Simulation summary

- HfCp(NMe2)3 adsorbed on bare C54-TiSi2(001), molecularly adsorbed at 0.64 per nm²: r²SCAN+rVV10 (remark: partly dissociated, with a bond stretched by over 18%; the thin slab distorts; the surface is metastable, as it has a lower form; at best metastable, as a reacted form is lower in r2SCAN+rVV10) largest change in Hf-C bond length on adsorption 2.184 Å, largest change in Hf-N bond length on adsorption 0.209 Å, largest change in C-H bond length on adsorption 0.171 Å